Q: What does PET-OMat-S+D3(BJ) (machine-learned potential) give for the I_Se defect in ZrHf2S5Se in P3m1, #156 (on 1 of 4 sublattice sites)?
A: The energy of substitution is 0.06 eV.

Task: estimate the GGA-PBEsol result for the (111) surface of L12 NbRu3 in Pm-3m (6.7 Å film).
Answer: density of states within about 0.2 eV of the Fermi energy 1.325 states/eV per atom

Task: estimate the HSE06@PBE result for ordered Al0.375Ga0.625Te0.25Se0.25S0.5 in P1, #1.
Answer: calculated band-gap energy 2.00 eV

Task: estimate the GGA-PBEsol result for an Al2TiN3(010) slab in Pmmn, #59 (8.2 Å thick).
Answer: electron work function 3.04 eV

Task: estimate the revPBE result for a (010)-cut slab of zirconium monosilicide (ZrSi) (thickness ~10 Å, Pd replacing the outermost Zr atoms).
Answer: density of states within about 0.2 eV of the Fermi energy 0.445 states/eV per atom

Task: estimate the GGA-PBE result for Cu3Ti-type SnCu3.
Answer: density of states within about 0.2 eV of the Fermi energy 0.268 states/eV per atom

Task: estimate the DFT-LDA result for a PbSnGe2(100) slab in Pmn21, #31 (4.4 Å thick).
Answer: calculated band-gap energy 0.34 eV

Task: estimate the DFT-LDA result for a two-dimensional crystal of GST124 (GeSb2Te4) in R3m, #160 (1L) (remark: doubtful).
Answer: CBM depth below vacuum 5.04 eV

Task: estimate the RPBE result for ordered Sn0.5Si0.5Ge2N4 in C2/m, #12.
Answer: direction-averaged hole mass mh (harmonic mean) 0.791 m₀

Task: estimate the PET-MAD-S 1.6 (machine-learned potential) result for Sc3AlN4 in Pm-3m.
Answer: GH 172.9 GPa, modulus of elasticity (Hill average) 408.6 GPa, E_mix (ref. ScN and AlN, both Fm-3m) 121.9 meV per atom, Poisson's ratio from the Hill-averaged bulk and shear moduli 0.182, aggregate compressional wave velocity VP 10.23 km s⁻¹ and aggregate shear-wave velocity VS 6.382 km s⁻¹

Task: estimate the GGA-PBEsol result for the (10-11) surface of C in R-3 (3.9 Å film, hydrogen-capped).
Answer: excess energy per unit surface area vs. the bulk and free H2 molecules -1.591 J/m^2

Q: What does RPBE give for a CoScTe(110) slab in F-43m, #216 (8.4 Å thick)?
A: The calculated band-gap energy is 0.16 eV.